DFT results

Task: estimate the DFT-r2SCAN result for magnesium diffusion via vacancies in CMo (space group P-6m2, #187) (on Mo's site, paired with a vacancy of Mo) (remark: not checked against measurements).
Answer: solute–vacancy binding energy (positive = attractive) 0.51 eV

Q: What does optB86b-vdW on r2SCAN geometries give for potassium diffusion via vacancies in IrO<sub>2</sub> (space group P4<sub>2</sub>/mnm, #136) (on Ir's site, paired with a vacancy of Ir) (remark: not checked against measurements; a structure wasn't relaxed in its final electronic state; the host rearranges differently round the pair and the lone vacancy)?
A: The solute–vacancy binding energy (positive = attractive) is 0.74 eV.

Q: What does PBEsol on r2SCAN geometries give for gold diffusion via vacancies in SiTi (space group Pnma, #62) (on Si's site, paired with a vacancy of Si, axes b < c < a) (remark: not checked against measurements)?
A: The solute–vacancy binding energy (positive = attractive) is 0.10 eV.

Q: What does optB86b-vdW on r2SCAN geometries give for Cu migration by the vacancy mechanism in ZrSi2 (space group Cmcm) (on Si's site, paired with a vacancy of Si, axes c < a < b) (remark: not checked against measurements)?
A: The solute–vacancy binding energy (positive = attractive) is -0.25 eV.

Q: What does PBEsol on r2SCAN geometries give for gold diffusion via vacancies in NV (space group P-6m2, #187) (on V's site, paired with a vacancy of V) (remark: not checked against measurements; a structure wasn't relaxed in its final electronic state)?
A: The solute–vacancy binding energy (positive = attractive) is 0.80 eV.

Q: What does DFT-r2SCAN give for Pd migration by the vacancy mechanism in Ti2N (space group P42/mnm) (on Ti's site, paired with a vacancy of Ti) (remark: not checked against measurements)?
A: The solute–vacancy binding energy (positive = attractive) is 0.58 eV.

Task: estimate the optB86b-vdW on r2SCAN geometries result for silicon diffusion via vacancies in AlNi (space group Pm-3m, #221) (starting from Si on Ni's site and a vacancy of Ni, whose lowest pair has Si moved to Al's site) (remark: not checked against measurements; the host rearranges differently round the pair and the lone vacancy).
Answer: solute–vacancy binding energy (positive = attractive) 0.12 eV

Task: estimate the RPBE on r2SCAN geometries result for lithium diffusion via vacancies in NTa (space group P-62m, #189) (on Ta's site, paired with a vacancy of Ta) (remark: not checked against measurements; may not be converged with the cell's size; a structure wasn't relaxed in its final electronic state).
Answer: solute–vacancy binding energy (positive = attractive) -0.48 eV